DFT results

NiSe, 2D form by PBE -> calculated E_gap 0.00 eV